DFT results

1. InGaZnO₄ (amorphous), Ga atom (neighbours O at 1.89, 1.91, 1.96, 1.98 and 2.13 Å; nearest metal Ga at 3.14 Å), sample 5, generated by quenching, no defect introduced: LAK ΔSCF on r2SCAN geometries (remark: not checked against measurements; a learned potential made the glass) Ga 2p core-level binding energy shift relative to the Ga average in the defect-free film 0.43 eV